ωB97M-V with measured sublimation enthalpies and rev-vdW-DF2's formation energy of the solid predicts that the reaction 3 Ir(C2H4)2Cp(g) + 10 SiH2I2(g) → Ir3Si5(s) + 3 CpH(g) + 5 SiI4(g) + 6 C2H4(g) + 17/2 H2(g) (remark: this method missed its lab check) has a reaction enthalpy at 298 K of -5.08 eV.
DFT (r2SCAN) gives a Ga atom (bonded to 4 O; 3.81 Å from the defect) at an O vacancy (charge 0; the missing O was bonded to 3 In and 1 Zn; nearest metals Zn at 1.6 Å, In at 2.0 Å, In at 2.2 Å, In at 2.4 Å and In at 3.6 Å) in amorphous InGaZnO_x (In/Ga/Zn molar ratio 5/1/3) (remark: not checked against measurements; a learned potential made the glass; it may ionize in a larger cell; with the core hole its sign may differ) a Ga 1s binding energy shift without final-state effects, relative to the Ga average in the defect-free film of 0.47 eV and an initial-state Ga 1s core-level shift (CLS) from the same atom's binding energy in the pristine structure of 0.16 eV.
optB88-vdW//rev-vdW-DF2 gives SiHN(CH3)2 adsorbed on Si-terminated TiSi2(111) (Strukturbericht C54) (remark: the same calculation in rev-vdW-DF2 missed its lab check) an E_f (vs. CH4(g), NH3(g), SiH4(g), H2(g)) of 0.81 eV.
DFT (r2SCAN) predicts that an O atom (bonded to 3 In; to 4 In without the defect; 2.45 Å from the defect) at an O vacancy holding one H (charge +1; as H on metal; the missing O was bonded to 3 In; nearest metals In at 1.6 Å, In at 2.2 Å, In at 2.4 Å, In at 3.1 Å and In at 3.8 Å) in amorphous In2O3 (a-In2O3) (remark: such values missed their lab check; a learned potential made the glass; includes a lasting rearrangement of the glass) has a C_Q (e²qQ/h) of ¹⁷O of 4.14 MHz and an asymmetry parameter η of the electric field gradient tensor of 0.48.
DFT (r2SCAN) gives the bcc Mo(110)/B20 CoSi(001) interface (from bottom to top, interface supercell of 8:3 surface cells, strain no more than 2.2%, close-packed rows 10° off those of the crystal before) (remark: this method missed its lab check; an idealized interface) a work of adhesion between lower molybdenum and upper CoSi of 3.72 J/m².
r²SCAN + spin-orbit coupling gives Na2Li5Sn4 (space group R-3m) (r2SCAN-optimized geometry) a Fermi velocity averaged over the Fermi surface of 6.21 ×10⁵ m/s.
HSE06-D3(BJ)//r²SCAN+rVV10 gives the reaction Ga (adatom) + Si (top layer) → Ga (top layer) + Si (adatom) (an adatom's exchange into the top layer) on clean Si(001)-2×1 (2.36 nm² cell) (remark: not checked against measurements; a bare dimer is flat rather than buckled in some state) a reaction energy ΔE of 0.66 eV and a reaction energy to the product, at the best site found of 0.11 eV.
r²SCAN+rVV10 gives the etch step *Zn + *OH + HF(g) → *Zn-F + H2O(g) (HF turning OH into H2O) on hydroxylated wurtzite ZnO(0001), with 5.6 bridging OH per nm² (A = 1.08 nm² per surface cell) (remark: the polar slab has an unscreened field) a bond length of the newly formed Zn–F bond in the product state of 2.10 angstrom.
RPBE//rev-vdW-DF2 gives MoO(OH)Cl2 adsorbed on the Mo (321) facet (remark: the same calculation in rev-vdW-DF2 missed its lab check) a formation energy ΔEf with respect to solid molybdenum and gaseous HCl, H2O and H2 of -4.79 eV.
PBE0-D3(BJ)//ωB97X-D3(BJ) gives the gas-phase electron-impact dissociative ionization e + Al2Cl6 → AlCl3⁺ + AlCl3 + 2e (remark: not checked against measurements) a thermochemical reaction threshold ΔE(0 K) of 12.60 eV.
r²SCAN + a Boltzmann size-effect model predicts that hexagonal PtPb (monocrystalline with (10-10) top facet, current flow along [-12-10], zero surface specularity) (remark: not checked against measurements; its bulk resistivity comes from a calculation that missed its lab check) has an electrical resistivity as a 5 nm thin film at 295 K of 22.8 μΩ-cm, an electrical resistivity as a 10 nm thin film at 295 K of 18.3 μΩ-cm and an electrical resistivity as a 20 nm thin film at 295 K of 15.9 μΩ-cm.
rev-vdW-DF2 predicts that c-[C(CHCH3)CHCHCHCH]* + O* → c-[C(CHCH2)CHCHCHCH]* + OH* on Rh(111) (remark: this method missed its lab check) has an activation barrier with respect to the separately adsorbed reactants of 1.33 eV.